Simulation summary

RPBE gives Mo (molybdenum) [Im-3m, #229] (strained along the (111) plane normal, no lateral cell relaxation) a true tensile stress (at 1.2% tensile strain) of 4.28 GPa, a true tensile stress (at 3% tensile strain) of 10.0 GPa, a true tensile stress (at 6% tensile strain) of 17.9 GPa, a true tensile stress (at 9% tensile strain) of 24.0 GPa and a true tensile stress (at 12% tensile strain) of 28.7 GPa.

DFT (r2SCAN) gives BN [F-43m] (in tension along [100], other stresses relaxed) a true tensile stress (at 1% tensile strain) of 7.64 GPa, a true tensile stress (at 2.5% tensile strain) of 19.1 GPa, a true tensile stress (at 5% tensile strain) of 37.9 GPa, a true tensile stress (at 7.5% tensile strain) of 56.1 GPa, a true tensile stress (at 10% tensile strain) of 73.7 GPa and a true tensile stress (at 12.5% tensile strain) of 90.3 GPa.